orthorhombic NiEuGe$_2$ [Cmcm, orthorhombic] | r2SCAN | G-modulus 50.1 GPa | Young's modulus 126 GPa | Poisson's coefficient ν 0.26 | theoretical density 7.89 g/cm³ | hydrostatic bulk modulus 86.7 GPa | universal anisotropy index A^U 0.20
orthorhombic Mn$_2$YCaO$_6$ [Pmc2$_1$, orthorhombic] | r2SCAN+U | G-modulus 76.0 GPa | Young's modulus 201 GPa | Poisson's coefficient ν 0.32 | theoretical density 5.14 g/cm³ | hydrostatic bulk modulus 185 GPa | universal anisotropy index A^U 0.44
orthorhombic Rh$_2$B [Pnma, orthorhombic] | r2SCAN | G-modulus 57.2 GPa | Young's modulus 158 GPa | Poisson's coefficient ν 0.38 | theoretical density 10.4 g/cm³ | hydrostatic bulk modulus 217 GPa | universal anisotropy index A^U 2.1
orthorhombic Rh$_2$MoB$_4$ [Immm, orthorhombic] | r2SCAN | G-modulus 148 GPa | Young's modulus 385 GPa | Poisson's coefficient ν 0.30 | theoretical density 8.83 g/cm³ | hydrostatic bulk modulus 318 GPa | universal anisotropy index A^U 0.07
monoclinic Pd$_2$Co [C2/m, monoclinic] | r2SCAN | G-modulus 57.3 GPa | Young's modulus 155 GPa | Poisson's coefficient ν 0.35 | theoretical density 10.9 g/cm³ | hydrostatic bulk modulus 176 GPa | universal anisotropy index A^U 0.69
rhombohedral ordered YSb$_{0.5}$P$_{0.5}$ [R$\bar{3}$m, rhombohedral] | r2SCAN+rVV10 | G-modulus 49.8 GPa | Young's modulus 123 GPa | Poisson's coefficient ν 0.24 | theoretical density 5.29 g/cm³ | hydrostatic bulk modulus 77.4 GPa | universal anisotropy index A^U 0.77
monoclinic Zn$_3$RhY [P2$_1$/m, monoclinic] | r2SCAN | G-modulus 32.3 GPa | Young's modulus 87.1 GPa | Poisson's coefficient ν 0.35 | theoretical density 7.62 g/cm³ | hydrostatic bulk modulus 95.9 GPa | universal anisotropy index A^U 2.1
YFeAl [Amm2] | r2SCAN | G-modulus 55.3 GPa | Young's modulus 135 GPa | Poisson's coefficient ν 0.22 | theoretical density 5.12 g/cm³ | hydrostatic bulk modulus 82.0 GPa | universal anisotropy index A^U 0.05
orthorhombic Mo$_5$Ta [Cmmm, orthorhombic] | r2SCAN | G-modulus 121 GPa | Young's modulus 314 GPa | Poisson's coefficient ν 0.30 | theoretical density 11.4 g/cm³ | hydrostatic bulk modulus 262 GPa | universal anisotropy index A^U 0.27
tetragonal ZnCu$_5$Mg$_2$ [P4/mmm, tetragonal] | r2SCAN | G-modulus 34.2 GPa | Young's modulus 92.8 GPa | Poisson's coefficient ν 0.36 | theoretical density 6.77 g/cm³ | hydrostatic bulk modulus 107 GPa | universal anisotropy index A^U 9.7
monoclinic Zr$_2$S$_3$ [C2/m, monoclinic] | r2SCAN | G-modulus 49.7 GPa | Young's modulus 125 GPa | Poisson's coefficient ν 0.25 | theoretical density 4.51 g/cm³ | hydrostatic bulk modulus 84.0 GPa | universal anisotropy index A^U 0.70; vs lab value: Zr2S3 (phase not stated): density = 4.29 g/cm³
CaLa2Ni6 [P6/mmm] | r2SCAN | G-modulus 32.7 GPa | Young's modulus 87.3 GPa | Poisson's coefficient ν 0.34 | theoretical density 6.63 g/cm³ | hydrostatic bulk modulus 86.7 GPa | universal anisotropy index A^U 0.17
monoclinic C$_{17}$H$_{13}$CuN$_3$O$_6$ [C2, monoclinic] | r2SCAN+rVV10 | G-modulus 11.2 GPa | Young's modulus 28.8 GPa | Poisson's coefficient ν 0.29 | theoretical density 1.85 g/cm³ | hydrostatic bulk modulus 16.2 GPa | universal anisotropy index A^U 5.9
tetragonal CuNbGe [P4/nmm, tetragonal] | r2SCAN | G-modulus 83.1 GPa | Young's modulus 216 GPa | Poisson's coefficient ν 0.30 | theoretical density 8.61 g/cm³ | hydrostatic bulk modulus 178 GPa | universal anisotropy index A^U 0.55
BaCa2Ag2 [P21/m] | r2SCAN | G-modulus 8.6 GPa | Young's modulus 23.2 GPa | Poisson's coefficient ν 0.35 | theoretical density 4.24 g/cm³ | hydrostatic bulk modulus 25.4 GPa | universal anisotropy index A^U 1.4
tetragonal Al$_4$GaCu$_3$La$_2$ [P$\bar{4}$m2, tetragonal] | r2SCAN | G-modulus 48.9 GPa | Young's modulus 124 GPa | Poisson's coefficient ν 0.27 | theoretical density 5.64 g/cm³ | hydrostatic bulk modulus 88.0 GPa | universal anisotropy index A^U 0.35
wolframite-type gallium orthotantalate | r2SCAN | G-modulus 95.3 GPa | Young's modulus 250 GPa | Poisson's coefficient ν 0.31 | theoretical density 8.22 g/cm³ | hydrostatic bulk modulus 221 GPa | universal anisotropy index A^U 0.25
tetragonal Pd$_4$FeW [P4/mmm, tetragonal] | r2SCAN | G-modulus 79.8 GPa | Young's modulus 211 GPa | Poisson's coefficient ν 0.32 | theoretical density 12.6 g/cm³ | hydrostatic bulk modulus 201 GPa | universal anisotropy index A^U 0.81
SrPtGe2Si [I4mm] | r2SCAN | G-modulus 44.3 GPa | Young's modulus 115 GPa | Poisson's coefficient ν 0.30 | theoretical density 7.64 g/cm³ | hydrostatic bulk modulus 94.5 GPa | universal anisotropy index A^U 0.10
tetragonal Sn$_{12}$ScSr$_3$ [P4/mmm, tetragonal] | r2SCAN | G-modulus 23.9 GPa | Young's modulus 61.5 GPa | Poisson's coefficient ν 0.29 | theoretical density 6.57 g/cm³ | hydrostatic bulk modulus 48.3 GPa | universal anisotropy index A^U 0.26
tetragonal InBa$_5$Si$_2$ [I4/mcm, tetragonal] | r2SCAN | G-modulus 13.7 GPa | Young's modulus 34.4 GPa | Poisson's coefficient ν 0.25 | theoretical density 4.37 g/cm³ | hydrostatic bulk modulus 23.3 GPa | universal anisotropy index A^U 0.12
monoclinic Ag$_2$BaSiTe$_2$Se$_2$ [C2, monoclinic] | r2SCAN+rVV10 | G-modulus 14.2 GPa | Young's modulus 37.3 GPa | Poisson's coefficient ν 0.31 | theoretical density 5.79 g/cm³ | hydrostatic bulk modulus 29.6 GPa | universal anisotropy index A^U 1.3
tetragonal Mn$_6$CaSiO$_{12}$ [I4$_1$/acd, tetragonal] | r2SCAN+U | G-modulus 62.7 GPa | Young's modulus 169 GPa | Poisson's coefficient ν 0.34 | theoretical density 4.59 g/cm³ | hydrostatic bulk modulus 180 GPa | universal anisotropy index A^U 0.43; vs lab value: density = 4.65 g/cm³ (neltnerite, X-ray cell)
triclinic zirconium(II) bromide [P$\bar{1}$, triclinic] | r2SCAN+rVV10 | G-modulus 20.0 GPa | Young's modulus 48.2 GPa | Poisson's coefficient ν 0.20 | theoretical density 5.04 g/cm³ | hydrostatic bulk modulus 26.5 GPa | universal anisotropy index A^U 0.29; vs lab value: ZrBr2 (phase not stated): density = 5 g/cm³